| compound | case | functional | remark | result |
|---|---|---|---|---|
| gaseous PPhCl2 | name: dichloro(phenyl)phosphine | G0W0@ωB97X-D3(BJ)//ωB97X-D3(BJ) | - | binding energy of occupied level 13, counted from the highest, with levels of like energy grouped 15.8 eV; binding energy of occupied level 14, counted from the highest, with levels of like energy grouped 17.4 eV; binding energy of occupied level 15, counted from the highest, with levels of like energy grouped 18.8 eV |
| gaseous C6F5 | name: pentafluorophenyl radical | G0W0@ωB97X-D3(BJ)//ωB97X-D3(BJ) | not checked against measurements | binding energy of occupied level 13, counted from the highest, with levels of like energy grouped 18.3 eV; binding energy of occupied level 14, counted from the highest, with levels of like energy grouped 18.9 eV; binding energy of occupied level 15, counted from the highest, with levels of like energy grouped 19.8 eV; binding energy of occupied level 16, counted from the highest, with levels of like energy grouped 20.1 eV; binding energy of occupied level 17, counted from the highest, with levels of like energy grouped 20.4 eV; binding energy of occupied level 18, counted from the highest, with levels of like energy grouped 22.2 eV |
| gaseous CoCl(OH) | name: chloro(hydroxo)cobalt | G0W0@ωB97X-D3(BJ)//ωB97X-D3(BJ) | not checked against measurements | binding energy of occupied level 13, counted from the highest, with levels of like energy grouped 14.1 eV; binding energy of occupied level 14, counted from the highest, with levels of like energy grouped 15.1 eV; binding energy of occupied level 15, counted from the highest, with levels of like energy grouped 15.4 eV; binding energy of occupied level 16, counted from the highest, with levels of like energy grouped 17.4 eV; binding energy of occupied level 17, counted from the highest, with levels of like energy grouped 17.8 eV; binding energy of occupied level 18, counted from the highest, with levels of like energy grouped 24.5 eV |
| gaseous [CuF]2 | name: copper monofluoride dimer | G0W0@ωB97X-D3(BJ)//ωB97X-D3(BJ) | not checked against measurements | binding energy of occupied level 13, counted from the highest, with levels of like energy grouped 35.5 eV |
| gaseous PdO(OH) | name: hydroxooxopalladium | G0W0@ωB97X-D3(BJ)//ωB97X-D3(BJ) | not checked against measurements | binding energy of occupied level 13, counted from the highest, with levels of like energy grouped 16.4 eV; binding energy of occupied level 14, counted from the highest, with levels of like energy grouped 17.1 eV; binding energy of occupied level 15, counted from the highest, with levels of like energy grouped 27.5 eV; binding energy of occupied level 16, counted from the highest, with levels of like energy grouped 29.6 eV; binding energy of occupied level 17, counted from the highest, with levels of like energy grouped 30.6 eV |
| gaseous TiCp(NH2) | name: amido(cyclopentadienyl)titanium | G0W0@ωB97X-D3(BJ)//ωB97X-D3(BJ) | not checked against measurements | binding energy of occupied level 13, counted from the highest, with levels of like energy grouped 22.5 eV; binding energy of occupied level 14, counted from the highest, with levels of like energy grouped 24.8 eV; binding energy of occupied level 15, counted from the highest, with levels of like energy grouped 26.9 eV |
| gaseous In(NMe2)2 | name: bis(dimethylamido)indium | G0W0@ωB97X-D3(BJ)//ωB97X-D3(BJ) | not checked against measurements | binding energy of occupied level 13, counted from the highest, with levels of like energy grouped 15.9 eV; binding energy of occupied level 14, counted from the highest, with levels of like energy grouped 19.5 eV; binding energy of occupied level 15, counted from the highest, with levels of like energy grouped 22.4 eV; binding energy of occupied level 16, counted from the highest, with levels of like energy grouped 22.5 eV; binding energy of occupied level 17, counted from the highest, with levels of like energy grouped 23.8 eV; binding energy of occupied level 18, counted from the highest, with levels of like energy grouped 27.0 eV |
| gaseous GeMe2Br | name: bromodimethylgermanium | G0W0@ωB97X-D3(BJ)//ωB97X-D3(BJ) | not checked against measurements | binding energy of occupied level 13, counted from the highest, with levels of like energy grouped 22.6 eV; binding energy of occupied level 14, counted from the highest, with levels of like energy grouped 23.0 eV; binding energy of occupied level 15, counted from the highest, with levels of like energy grouped 23.7 eV |
| gaseous SiCl2(NHMe2) | name: dichloro(dimethylamine)silicon | G0W0@ωB97X-D3(BJ)//ωB97X-D3(BJ) | - | binding energy of occupied level 13, counted from the highest, with levels of like energy grouped 18.6 eV |
| gaseous W(tBu)Cl5 | name: (tert-butyl)pentachlorotungsten | G0W0@ωB97X-D3(BJ)//ωB97X-D3(BJ) | not checked against measurements | binding energy of occupied level 13, counted from the highest, with levels of like energy grouped 14.3 eV; binding energy of occupied level 14, counted from the highest, with levels of like energy grouped 14.4 eV; binding energy of occupied level 15, counted from the highest, with levels of like energy grouped 15.1 eV; binding energy of occupied level 16, counted from the highest, with levels of like energy grouped 15.5 eV; binding energy of occupied level 17, counted from the highest, with levels of like energy grouped 15.9 eV; binding energy of occupied level 18, counted from the highest, with levels of like energy grouped 16.3 eV |
| gaseous Rh(C5Me5)(CO)2 | name: dicarbonyl(pentamethylcyclopentadienyl)rhodium | G0W0@ωB97X-D3(BJ)//ωB97X-D3(BJ) | not checked against measurements | binding energy of occupied level 13, counted from the highest, with levels of like energy grouped 14.7 eV; binding energy of occupied level 14, counted from the highest, with levels of like energy grouped 14.8 eV; binding energy of occupied level 15, counted from the highest, with levels of like energy grouped 14.8 eV; binding energy of occupied level 16, counted from the highest, with levels of like energy grouped 15.1 eV; binding energy of occupied level 17, counted from the highest, with levels of like energy grouped 15.1 eV; binding energy of occupied level 18, counted from the highest, with levels of like energy grouped 15.4 eV |
| gaseous SiMeF2 | name: difluoro(methyl)silicon | G0W0@ωB97X-D3(BJ)//ωB97X-D3(BJ) | not checked against measurements | binding energy of occupied level 13, counted from the highest, with levels of like energy grouped 37.2 eV; binding energy of occupied level 14, counted from the highest, with levels of like energy grouped 37.7 eV |
| gaseous SF3 | name: sulfur trifluoride | G0W0@ωB97X-D3(BJ)//ωB97X-D3(BJ) | not checked against measurements | binding energy of occupied level 13, counted from the highest, with levels of like energy grouped 24.4 eV; binding energy of occupied level 14, counted from the highest, with levels of like energy grouped 25.2 eV; binding energy of occupied level 15, counted from the highest, with levels of like energy grouped 37.4 eV; binding energy of occupied level 16, counted from the highest, with levels of like energy grouped 40.2 eV |
| gaseous Hf(MeCp)2Me(OMe) | name: methoxo(methyl)bis(methylcyclopentadienyl)hafnium | G0W0@ωB97X-D3(BJ)//ωB97X-D3(BJ) | not checked against measurements | binding energy of occupied level 13, counted from the highest, with levels of like energy grouped 15.0 eV; binding energy of occupied level 14, counted from the highest, with levels of like energy grouped 15.1 eV; binding energy of occupied level 15, counted from the highest, with levels of like energy grouped 16.7 eV; binding energy of occupied level 16, counted from the highest, with levels of like energy grouped 17.6 eV; binding energy of occupied level 17, counted from the highest, with levels of like energy grouped 18.0 eV; binding energy of occupied level 18, counted from the highest, with levels of like energy grouped 20.4 eV |
| gaseous ZrCp(OH)2 | name: (cyclopentadienyl)dihydroxozirconium | G0W0@ωB97X-D3(BJ)//ωB97X-D3(BJ) | not checked against measurements | binding energy of occupied level 13, counted from the highest, with levels of like energy grouped 18.1 eV; binding energy of occupied level 14, counted from the highest, with levels of like energy grouped 22.6 eV; binding energy of occupied level 15, counted from the highest, with levels of like energy grouped 26.9 eV; binding energy of occupied level 16, counted from the highest, with levels of like energy grouped 29.2 eV; binding energy of occupied level 17, counted from the highest, with levels of like energy grouped 35.2 eV; binding energy of occupied level 18, counted from the highest, with levels of like energy grouped 36.3 eV |
| gaseous VH(OEt)3 | name: triethoxohydridovanadium | G0W0@ωB97X-D3(BJ)//ωB97X-D3(BJ) | not checked against measurements | binding energy of occupied level 13, counted from the highest, with levels of like energy grouped 14.8 eV; binding energy of occupied level 14, counted from the highest, with levels of like energy grouped 15.7 eV; binding energy of occupied level 15, counted from the highest, with levels of like energy grouped 16.0 eV; binding energy of occupied level 16, counted from the highest, with levels of like energy grouped 16.2 eV; binding energy of occupied level 17, counted from the highest, with levels of like energy grouped 16.2 eV; binding energy of occupied level 18, counted from the highest, with levels of like energy grouped 20.3 eV |
| gaseous NbO(OMe) | name: methoxooxoniobium | G0W0@ωB97X-D3(BJ)//ωB97X-D3(BJ) | not checked against measurements | binding energy of occupied level 13, counted from the highest, with levels of like energy grouped 30.4 eV |
| gaseous CH2Ph | name: benzyl radical | G0W0@ωB97X-D3(BJ)//ωB97X-D3(BJ) | not checked against measurements | binding energy of occupied level 13, counted from the highest, with levels of like energy grouped 17.1 eV; binding energy of occupied level 14, counted from the highest, with levels of like energy grouped 19.0 eV; binding energy of occupied level 15, counted from the highest, with levels of like energy grouped 19.7 eV; binding energy of occupied level 16, counted from the highest, with levels of like energy grouped 21.3 eV; binding energy of occupied level 17, counted from the highest, with levels of like energy grouped 21.8 eV; binding energy of occupied level 18, counted from the highest, with levels of like energy grouped 23.6 eV |
| gaseous Hf(CF3)(OMe)3 | name: trimethoxo(trifluoromethyl)hafnium | G0W0@ωB97X-D3(BJ)//ωB97X-D3(BJ) | not checked against measurements | binding energy of occupied level 13, counted from the highest, with levels of like energy grouped 22.0 eV; binding energy of occupied level 14, counted from the highest, with levels of like energy grouped 22.3 eV; binding energy of occupied level 15, counted from the highest, with levels of like energy grouped 30.5 eV; binding energy of occupied level 16, counted from the highest, with levels of like energy grouped 36.7 eV; binding energy of occupied level 17, counted from the highest, with levels of like energy grouped 39.1 eV |
| gaseous RhCp(PH3) | name: (cyclopentadienyl)(phosphine)rhodium | G0W0@ωB97X-D3(BJ)//ωB97X-D3(BJ) | not checked against measurements; a ground state's spin is unsure | binding energy of occupied level 13, counted from the highest, with levels of like energy grouped 12.9 eV; binding energy of occupied level 14, counted from the highest, with levels of like energy grouped 13.4 eV; binding energy of occupied level 15, counted from the highest, with levels of like energy grouped 13.4 eV; binding energy of occupied level 16, counted from the highest, with levels of like energy grouped 13.6 eV; binding energy of occupied level 17, counted from the highest, with levels of like energy grouped 14.0 eV; binding energy of occupied level 18, counted from the highest, with levels of like energy grouped 14.0 eV |
| gaseous Et2S2 | name: diethyl disulfide | G0W0@ωB97X-D3(BJ)//ωB97X-D3(BJ) | not checked against measurements | binding energy of occupied level 13, counted from the highest, with levels of like energy grouped 20.3 eV; binding energy of occupied level 14, counted from the highest, with levels of like energy grouped 21.4 eV; binding energy of occupied level 15, counted from the highest, with levels of like energy grouped 23.2 eV; binding energy of occupied level 16, counted from the highest, with levels of like energy grouped 24.9 eV; binding energy of occupied level 17, counted from the highest, with levels of like energy grouped 25.6 eV |
| gaseous Mo(CF3)Cl5 | name: pentachloro(trifluoromethyl)molybdenum | G0W0@ωB97X-D3(BJ)//ωB97X-D3(BJ) | not checked against measurements | binding energy of occupied level 13, counted from the highest, with levels of like energy grouped 15.3 eV; binding energy of occupied level 14, counted from the highest, with levels of like energy grouped 15.6 eV; binding energy of occupied level 15, counted from the highest, with levels of like energy grouped 16.4 eV; binding energy of occupied level 16, counted from the highest, with levels of like energy grouped 17.3 eV; binding energy of occupied level 17, counted from the highest, with levels of like energy grouped 19.7 eV; binding energy of occupied level 18, counted from the highest, with levels of like energy grouped 20.7 eV |
| gaseous MoCl5(OSiMe3) | name: pentachloro(trimethylsiloxo)molybdenum | G0W0@ωB97X-D3(BJ)//ωB97X-D3(BJ) | not checked against measurements | binding energy of occupied level 13, counted from the highest, with levels of like energy grouped 14.9 eV; binding energy of occupied level 14, counted from the highest, with levels of like energy grouped 15.4 eV; binding energy of occupied level 15, counted from the highest, with levels of like energy grouped 15.5 eV; binding energy of occupied level 16, counted from the highest, with levels of like energy grouped 18.2 eV; binding energy of occupied level 17, counted from the highest, with levels of like energy grouped 22.8 eV; binding energy of occupied level 18, counted from the highest, with levels of like energy grouped 23.7 eV |
| gaseous NbCl5(C2H4) | name: pentachloro(ethylene)niobium | G0W0@ωB97X-D3(BJ)//ωB97X-D3(BJ) | not checked against measurements | binding energy of occupied level 13, counted from the highest, with levels of like energy grouped 24.6 eV; binding energy of occupied level 14, counted from the highest, with levels of like energy grouped 25.4 eV; binding energy of occupied level 15, counted from the highest, with levels of like energy grouped 25.4 eV |
| gaseous RuOBr4 | name: tetrabromooxoruthenium | G0W0@ωB97X-D3(BJ)//ωB97X-D3(BJ) | not checked against measurements | binding energy of occupied level 13, counted from the highest, with levels of like energy grouped 24.7 eV; binding energy of occupied level 14, counted from the highest, with levels of like energy grouped 30.6 eV |
| gaseous MoMeF2 | name: difluoro(methyl)molybdenum | G0W0@ωB97X-D3(BJ)//ωB97X-D3(BJ) | not checked against measurements | binding energy of occupied level 13, counted from the highest, with levels of like energy grouped 15.6 eV; binding energy of occupied level 14, counted from the highest, with levels of like energy grouped 16.0 eV; binding energy of occupied level 15, counted from the highest, with levels of like energy grouped 22.4 eV; binding energy of occupied level 16, counted from the highest, with levels of like energy grouped 35.3 eV; binding energy of occupied level 17, counted from the highest, with levels of like energy grouped 35.8 eV |
| gaseous SiMe2(NEt2) | name: (diethylamido)dimethylsilicon | G0W0@ωB97X-D3(BJ)//ωB97X-D3(BJ) | not checked against measurements | binding energy of occupied level 13, counted from the highest, with levels of like energy grouped 14.9 eV; binding energy of occupied level 14, counted from the highest, with levels of like energy grouped 15.1 eV; binding energy of occupied level 15, counted from the highest, with levels of like energy grouped 16.0 eV; binding energy of occupied level 16, counted from the highest, with levels of like energy grouped 16.9 eV; binding energy of occupied level 17, counted from the highest, with levels of like energy grouped 19.3 eV; binding energy of occupied level 18, counted from the highest, with levels of like energy grouped 20.8 eV |
| gaseous SnMe2F | name: fluorodimethyltin | G0W0@ωB97X-D3(BJ)//ωB97X-D3(BJ) | not checked against measurements | binding energy of occupied level 13, counted from the highest, with levels of like energy grouped 22.8 eV; binding energy of occupied level 14, counted from the highest, with levels of like energy grouped 34.2 eV |
| gaseous TaCl4(OH) | name: tetrachloro(hydroxo)tantalum | G0W0@ωB97X-D3(BJ)//ωB97X-D3(BJ) | not checked against measurements | binding energy of occupied level 13, counted from the highest, with levels of like energy grouped 24.8 eV; binding energy of occupied level 14, counted from the highest, with levels of like energy grouped 25.3 eV; binding energy of occupied level 15, counted from the highest, with levels of like energy grouped 31.9 eV |
| gaseous SiF4(thf) | name: tetrafluoro(tetrahydrofuran)silicon | G0W0@ωB97X-D3(BJ)//ωB97X-D3(BJ) | - | binding energy of occupied level 13, counted from the highest, with levels of like energy grouped 17.1 eV; binding energy of occupied level 14, counted from the highest, with levels of like energy grouped 17.9 eV; binding energy of occupied level 15, counted from the highest, with levels of like energy grouped 18.2 eV; binding energy of occupied level 16, counted from the highest, with levels of like energy grouped 18.5 eV |
| gaseous In(vinyl)2 | name: divinylindium | G0W0@ωB97X-D3(BJ)//ωB97X-D3(BJ) | not checked against measurements | binding energy of occupied level 13, counted from the highest, with levels of like energy grouped 23.4 eV; binding energy of occupied level 14, counted from the highest, with levels of like energy grouped 24.0 eV; binding energy of occupied level 15, counted from the highest, with levels of like energy grouped 24.2 eV; binding energy of occupied level 16, counted from the highest, with levels of like energy grouped 24.3 eV |
| gaseous PtBr4 | name: platinum tetrabromide | G0W0@ωB97X-D3(BJ)//ωB97X-D3(BJ) | not checked against measurements; a ground state's spin is unsure | binding energy of occupied level 13, counted from the highest, with levels of like energy grouped 13.8 eV; binding energy of occupied level 14, counted from the highest, with levels of like energy grouped 14.2 eV; binding energy of occupied level 15, counted from the highest, with levels of like energy grouped 14.5 eV; binding energy of occupied level 16, counted from the highest, with levels of like energy grouped 14.6 eV; binding energy of occupied level 17, counted from the highest, with levels of like energy grouped 14.7 eV; binding energy of occupied level 18, counted from the highest, with levels of like energy grouped 14.9 eV |